First-principles data

LAK gives a neutral lutetium-site vacancy in Lu2 Pb1 Pd2 in P4/mbm, tetragonal (30 atoms per supercell, pure elements as reference) (remark: doubtful: it includes the strain energy of another functional's geometry) an E_f of 2.05 eV.

DFT-PBEsol gives B1 zirconium nitride (001) (15.9 Å thin film) a specific surface energy of 1.60 J/m^2.

DFT-PBE predicts that In substituting for Li in Li2Sn5 in P4/mbm (1 in 8) (remark: doubtful: it includes the strain energy of another functional's geometry) has an energy of substitution of 1.16 eV.

DFT-PBEsol predicts that Au2 Ca1 Cd1 (110) in Fm-3m, cubic (4.9 Å thin film) has a work function Φ of 3.34 eV.